First-principles data

Calculations on Rb2NaZrOF5 in I4mm with r2SCAN yield a m_h (∥ ab) of 4.8 m0 and a hole mass parallel to the c-axis of 13 m0.

With r2SCAN, we obtain for laurionite-type strontium hydroxide iodide a hole effective mass along the b axis of 0.41 m0, a hole mass parallel to the c-axis of 6.5 m0 and an a-axis hole effective mass of 10 m0.

Calculations on C8H9BCuF6N4 in P4/nbm with r2SCAN+rVV10 yield a m_h (∥ ab) of 46 m0 and a hole mass parallel to the c-axis of 0.74 m0.

With r2SCAN+rVV10, we obtain for SbI2F6 in P-1 a hole eff. mass (2° from a) of 1.0 m0, a hole mass m_h at 12° off the b-axis of 4.1 m0 and a m_h* (5° from c*) of 14 m0.

Calculations on CaBi2O4 in Cm with r2SCAN yield a hole effective mass along the b axis of 1.0 m0.

With r2SCAN+rVV10, we obtain for C7H18N2 in Cmc21 an a-axis hole effective mass of 1.2 m0, a hole mass parallel to the c-axis of 3.8 m0 and a hole effective mass along the b axis of 16 m0.

Calculations on KNdSiS4 in P21 with r2SCAN+rVV10 yield a hole effective mass along the b axis of 0.40 m0, an effective mass of holes at 36° to the c-axis of 11 m0 and a valence-band hole effective mass at an angle of 36° to the reciprocal axis a* of 27 m0.

With r2SCAN+rVV10, we obtain for C15H12N2O4 in P-1 an effective hole mass 19° away from the [110] direction of 14 m0 and an effective hole mass 18° away from the [1−11] direction of 34 m0.

With r2SCAN+U+rVV10, we obtain for CsCoBr4 in I4122 a m_h (∥ ab) of 14 m0 and a hole mass parallel to the c-axis of 1.8 m0.

In experiments on PbS (Fm-3m), the hole mass is 0.1 m_e (approximate). In experiments on PbS (halite, Fm-3m), the hole mass is 0.1 m_e (density-of-states). Calculations on PbS (lead(II) sulfide) in P63mc with r2SCAN+rVV10 yield a m_h (∥ ab) of 0.62 m0 and a hole mass parallel to the c-axis of 0.21 m0.

Calculations on Pb2(CO3)Br2 (lead bromocarbonate) in P4/mbm with r2SCAN yield a m_h (∥ ab) of 2.7 m0 and a hole mass parallel to the c-axis of 0.46 m0.

With r2SCAN, we obtain for trigonal lanthanum scandium borate a m_h (∥ ab) of 1.9 m0 and a hole mass parallel to the c-axis of 2.6 m0.

With r2SCAN+rVV10, we obtain for Cs4HoY3Se8 in R-3m a m_h (∥ ab) of 0.53 m0 and a hole mass parallel to the c-axis of 3.9 m0.

With r2SCAN+U, we obtain for SrGdCrO4 in I4mm a m_h (∥ ab) of 2.3 m0.

Calculations on Ba2GeSb2 in P21/c with r2SCAN+rVV10 yield an effective hole mass 9° away from the [101] direction of 0.47 m0, a hole effective mass along the b axis of 0.55 m0 and an effective hole mass 17° away from the [10−1] direction of 0.99 m0.

Calculations on LiIn(CO3)2 in R-3 with r2SCAN yield a m_h (∥ ab) of 2.3 m0 and a hole mass parallel to the c-axis of 23 m0.

Calculations on RbNi(SeO4)2 in R-3 with r2SCAN+U yield a m_h (∥ ab) of 11 m0 and a hole mass parallel to the c-axis of 16 m0.

Calculations on Li2SiSe3 in Cmc21 with r2SCAN yield a hole mass parallel to the c-axis of 0.72 m0, an a-axis hole effective mass of 1.5 m0 and a hole effective mass along the b axis of 3.1 m0.

Calculations on C10H9NO3S in P-1 with r2SCAN+rVV10 yield a hole effective mass m_h* at 23° from the b* axis of 2.4 m0, an effective hole mass 7° away from the [1−11] direction of 9.5 m0 and an effective hole mass 28° away from the [10−1] direction of 36 m0.

Calculations on Rb2LaDySe4 in P2/m with r2SCAN+rVV10 yield a hole eff. mass (3° from a) of 0.60 m0, a hole effective mass along the b axis of 0.72 m0 and a m_h* (3° from c*) of 3.4 m0.

Calculations on MgFeCr4O8 in Cm with r2SCAN+U yield an effective mass of holes at 13° to the c-axis of 8.2 m0, a hole effective mass along the b axis of 8.4 m0 and a valence-band hole effective mass at an angle of 13° to the reciprocal axis a* of 47 m0.

With r2SCAN, we obtain for Y3ReO8 in P21/c a hole effective mass along the b axis of 8.5 m0, a m_h* (5° from c*) of 10 m0 and a hole eff. mass (5° from a) of 12 m0.

Calculations on Ag(HF2)F3 in P-1 with r2SCAN+rVV10 yield an a-axis hole effective mass of 0.12 m0, a m_h* (7° from c*) of 4.5 m0 and a hole effective mass m_h* at 5° from the b* axis of 5.8 m0.

With r2SCAN, we obtain for Rb2SrCaF6 in P21/c a m_h* (2° from c*) of 16 m0, a hole effective mass along the b axis of 18 m0 and a hole eff. mass (2° from a) of 19 m0.

With r2SCAN+rVV10, we obtain for UGeTe4 in Cmc21 an a-axis hole effective mass of 1.5 m0.

Calculations on ThSn2F8 in C2/m with r2SCAN+rVV10 yield a m_h* (⊥ bc plane) of 3.8 m0, a hole effective mass along the b axis of 4.0 m0 and a hole mass parallel to the c-axis of 6.4 m0.

Calculations on Rb2WS4 (rubidium tetrathiotungstate) in Pnma with r2SCAN+rVV10 yield a hole effective mass along the b axis of 0.87 m0, a hole mass parallel to the c-axis of 2.5 m0 and an a-axis hole effective mass of 6.1 m0.

With r2SCAN+U, we obtain for alluaudite-type NaMn3(HPO4)2(PO4) a hole effective mass along the b axis of 1.8 m0, a hole eff. mass (2° from a) of 5.7 m0 and a m_h* (2° from c*) of 32 m0.

With r2SCAN, we obtain for layered perovskite K2MgF4 a m_h (∥ ab) of 10 m0 and a hole mass parallel to the c-axis of 7.2 m0.

Calculations on Cu3B6O12·H2O in Fdd2 with r2SCAN yield a hole mass parallel to the c-axis of 4.7 m0, an a-axis hole effective mass of 12 m0 and a hole effective mass along the b axis of 16 m0.

With r2SCAN, we obtain for GaVO4 (gallium vanadate) in C2/m a hole effective mass along the b axis of 1.1 m0, a hole eff. mass (5° from a) of 6.8 m0 and a m_h* (5° from c*) of 14 m0.

Calculations on CaMgAsCl in R-3m with r2SCAN+rVV10 yield a m_h (∥ ab) of 0.81 m0.